* Rb3AuBrF3 (P3m1): DFT-r2SCAN net magnetic moment μ 0.0 Bohr magnetons per atom